DFT results

crystal; symmetry; functional; result
CaMo₆Te₆ (calcium molybdenum telluride); P6̄; r²SCAN+rVV10; "Ca 3d partial density of states at the Fermi level per eV per Ca atom 0.11; Mo 4d partial density of states at the Fermi level per eV per Mo atom 0.23; Te 5s partial density of states at the Fermi level per eV per Te atom 0.002; Te 5p partial density of states at the Fermi level per eV per Te atom 0.049"
intermetallic Mg₂ZrIr₃; Cmmm; DFT (r2SCAN); "Zr 4d partial density of states at the Fermi level per eV per Zr atom 0.22; Ir 5d partial density of states at the Fermi level per eV per Ir atom 0.24"
intermetallic BaAuGa₂Sn; I4mm; DFT (r2SCAN); "Ba 5d partial density of states at the Fermi level per eV per Ba atom 0.41; Au 5d partial density of states at the Fermi level per eV per Au atom 0.095; Ga 4s partial density of states at the Fermi level per eV per Ga atom 0.093; Ga 4p partial density of states at the Fermi level per eV per Ga atom 0.37; Sn 5s partial density of states at the Fermi level per eV per Sn atom 0.020; Sn 5p partial density of states at the Fermi level per eV per Sn atom 0.41"
Ce₂TaWN₆ (cerium tantalum tungsten nitride); P2₁/c; DFT (r2SCAN); "Ce 5d partial density of states at the Fermi level per eV per Ce atom 0.038; Ce 4f partial density of states at the Fermi level per eV per Ce atom 1.36; Ta 5d partial density of states at the Fermi level per eV per Ta atom 0.23; W 5d partial density of states at the Fermi level per eV per W atom 0.38; N 2p partial density of states at the Fermi level per eV per N atom 0.050"
Ni₆InSi (nickel indium silicide); P4/mmm; DFT (r2SCAN); "Ni 3d partial density of states at the Fermi level per eV per Ni atom 0.54; In 5s partial density of states at the Fermi level per eV per In atom 0.12; In 5p partial density of states at the Fermi level per eV per In atom 0.12; Si 3p partial density of states at the Fermi level per eV per Si atom 0.17"
Mn₄Sb₃Te; P6̄m2; DFT (r2SCAN); "Mn 3d partial density of states at the Fermi level per eV per Mn atom 0.32; Sb 5s partial density of states at the Fermi level per eV per Sb atom 0.025; Sb 5p partial density of states at the Fermi level per eV per Sb atom 0.38; Te 5s partial density of states at the Fermi level per eV per Te atom 0.010; Te 5p partial density of states at the Fermi level per eV per Te atom 0.10"
intermetallic Ba₂Pt₄GaSn₃; P4̄m2; DFT (r2SCAN); "Ba 5d partial density of states at the Fermi level per eV per Ba atom 0.62; Pt 5d partial density of states at the Fermi level per eV per Pt atom 0.32; Ga 4s partial density of states at the Fermi level per eV per Ga atom 0.047; Ga 4p partial density of states at the Fermi level per eV per Ga atom 0.74; Sn 5s partial density of states at the Fermi level per eV per Sn atom 0.059; Sn 5p partial density of states at the Fermi level per eV per Sn atom 0.64"
intermetallic Ba₂Cu₂Al; Immm; DFT (r2SCAN); "Ba 5d partial density of states at the Fermi level per eV per Ba atom 0.92; Cu 3d partial density of states at the Fermi level per eV per Cu atom 0.11; Al 3p partial density of states at the Fermi level per eV per Al atom 1.09"
intermetallic NiZnGa₄; I4/mcm; DFT (r2SCAN); "Ni 3d partial density of states at the Fermi level per eV per Ni atom 0.32; Zn 3d partial density of states at the Fermi level per eV per Zn atom 0.018; Ga 4s partial density of states at the Fermi level per eV per Ga atom 0.081; Ga 4p partial density of states at the Fermi level per eV per Ga atom 0.27"
Sc2NiIr5B2; P4/mbm; DFT (r2SCAN); "Sc 3d partial density of states at the Fermi level per eV per Sc atom 0.23; Ni 3d partial density of states at the Fermi level per eV per Ni atom 0.86; Ir 5d partial density of states at the Fermi level per eV per Ir atom 0.25; B 2p partial density of states at the Fermi level per eV per B atom 0.083"
CoGe₄ (cobalt germanide); I4/mmm; DFT (r2SCAN); "Co 3d partial density of states at the Fermi level per eV per Co atom 0.75; Ge 4s partial density of states at the Fermi level per eV per Ge atom 0.072; Ge 4p partial density of states at the Fermi level per eV per Ge atom 0.18"
intermetallic Y₂Zn₂Al; Cmmm; DFT (r2SCAN); "Y 4d partial density of states at the Fermi level per eV per Y atom 1.22; Zn 3d partial density of states at the Fermi level per eV per Zn atom 0.018; Al 3p partial density of states at the Fermi level per eV per Al atom 0.48"
Y2RhZn2; C2/c; DFT (r2SCAN); "Y 4d partial density of states at the Fermi level per eV per Y atom 1.09; Rh 4d partial density of states at the Fermi level per eV per Rh atom 0.50; Zn 3d partial density of states at the Fermi level per eV per Zn atom 0.012"
intermetallic IrIn; C2/m; DFT (r2SCAN); "Ir 5d partial density of states at the Fermi level per eV per Ir atom 0.72; In 5s partial density of states at the Fermi level per eV per In atom 0.039; In 5p partial density of states at the Fermi level per eV per In atom 0.16"
MgRuPtAl; F-43m; DFT (r2SCAN); "Ru 4d partial density of states at the Fermi level per eV per Ru atom 0.65; Pt 5d partial density of states at the Fermi level per eV per Pt atom 0.12; Al 3p partial density of states at the Fermi level per eV per Al atom 0.18"
Mg₂HfTa₃N₆ (magnesium hafnium tantalum nitride); C2/m; DFT (r2SCAN); "Hf 5d partial density of states at the Fermi level per eV per Hf atom 0.21; Ta 5d partial density of states at the Fermi level per eV per Ta atom 0.67; N 2p partial density of states at the Fermi level per eV per N atom 0.11"
FeRhP6; C2/m; DFT (r2SCAN); "Fe 3d partial density of states at the Fermi level per eV per Fe atom 0.32; Rh 4d partial density of states at the Fermi level per eV per Rh atom 0.026; P 3p partial density of states at the Fermi level per eV per P atom 0.044"
Ca₂AgSi₃ (calcium silver silicide); Fmmm; DFT (r2SCAN); "Ca 3d partial density of states at the Fermi level per eV per Ca atom 0.15; Ag 4d partial density of states at the Fermi level per eV per Ag atom 0.012; Si 3p partial density of states at the Fermi level per eV per Si atom 0.11"
VS₂ (vanadium sulfide); R3̄m; r²SCAN+rVV10; "V 3d partial density of states at the Fermi level per eV per V atom 0.38; S 3p partial density of states at the Fermi level per eV per S atom 0.039"
Ti2NbGa; Cmcm; DFT (r2SCAN); "Ti 3d partial density of states at the Fermi level per eV per Ti atom 0.94; Nb 4d partial density of states at the Fermi level per eV per Nb atom 0.71; Ga 4s partial density of states at the Fermi level per eV per Ga atom 0.014; Ga 4p partial density of states at the Fermi level per eV per Ga atom 0.31"
intermetallic Au₂Al; Pnma; DFT (r2SCAN); "Au 5d partial density of states at the Fermi level per eV per Au atom 0.047; Al 3p partial density of states at the Fermi level per eV per Al atom 0.20"
AgPdO₂ (silver palladium oxide); Pmmm; DFT (r2SCAN); "Ag 4d partial density of states at the Fermi level per eV per Ag atom 0.39; Pd 4d partial density of states at the Fermi level per eV per Pd atom 0.37; O 2p partial density of states at the Fermi level per eV per O atom 0.33"
intermetallic LaMg₉Ag₃; C2/m; DFT (r2SCAN); "La 5d partial density of states at the Fermi level per eV per La atom 1.77; La 4f partial density of states at the Fermi level per eV per La atom 0.096; Ag 4d partial density of states at the Fermi level per eV per Ag atom 0.036"
Sc3Co5B2; P4/mbm; DFT (r2SCAN); "Sc 3d partial density of states at the Fermi level per eV per Sc atom 0.26; Co 3d partial density of states at the Fermi level per eV per Co atom 0.29; B 2p partial density of states at the Fermi level per eV per B atom 0.14"
Tb2Fe2Si2C; C2/m; DFT (r2SCAN); "Tb 5d partial density of states at the Fermi level per eV per Tb atom 0.33; Fe 3d partial density of states at the Fermi level per eV per Fe atom 0.55; Si 3p partial density of states at the Fermi level per eV per Si atom 0.14; C 2p partial density of states at the Fermi level per eV per C atom 0.079"
Se₇Si₃Y₁₀; C2/m; DFT (r2SCAN); "Y 4d partial density of states at the Fermi level per eV per Y atom 0.53; Si 3p partial density of states at the Fermi level per eV per Si atom 0.14; Se 4p partial density of states at the Fermi level per eV per Se atom 0.061"
intermetallic HfSn; P2₁3; DFT (r2SCAN); "Hf 5d partial density of states at the Fermi level per eV per Hf atom 1.20; Sn 5s partial density of states at the Fermi level per eV per Sn atom 0.022; Sn 5p partial density of states at the Fermi level per eV per Sn atom 0.42"
Ca₂HfTaN₄ (calcium hafnium tantalum nitride); P2/m; DFT (r2SCAN); "Ca 3d partial density of states at the Fermi level per eV per Ca atom 0.15; Hf 5d partial density of states at the Fermi level per eV per Hf atom 0.22; Ta 5d partial density of states at the Fermi level per eV per Ta atom 0.61; N 2p partial density of states at the Fermi level per eV per N atom 0.077"
LaEuTe₄ (lanthanum europium telluride); P4mm; r²SCAN+rVV10; "La 5d partial density of states at the Fermi level per eV per La atom 0.070; La 4f partial density of states at the Fermi level per eV per La atom 0.048; Eu 5d partial density of states at the Fermi level per eV per Eu atom 0.10; Eu 4f partial density of states at the Fermi level per eV per Eu atom 2.70; Te 5s partial density of states at the Fermi level per eV per Te atom 0.013; Te 5p partial density of states at the Fermi level per eV per Te atom 0.33"
intermetallic HfZnAl; P6₃/mmc; DFT (r2SCAN); "Hf 5d partial density of states at the Fermi level per eV per Hf atom 0.69; Zn 3d partial density of states at the Fermi level per eV per Zn atom 0.017; Al 3p partial density of states at the Fermi level per eV per Al atom 0.15"
intermetallic V₂Mo₂Al₃; R3̄m; DFT (r2SCAN); "V 3d partial density of states at the Fermi level per eV per V atom 1.46; Mo 4d partial density of states at the Fermi level per eV per Mo atom 0.84; Al 3p partial density of states at the Fermi level per eV per Al atom 0.25"
HfTiMnFe; F-43m; DFT (r2SCAN); "Hf 5d partial density of states at the Fermi level per eV per Hf atom 0.70; Ti 3d partial density of states at the Fermi level per eV per Ti atom 0.83; Mn 3d partial density of states at the Fermi level per eV per Mn atom 1.00; Fe 3d partial density of states at the Fermi level per eV per Fe atom 0.56"